tetragonal ordered Al0.5Ga0.5P (No. 115) by PBEsol => energy of mixing ΔE_mix (reference states: AlP and GaP, both in space group F-43m) 4.162 meV per atom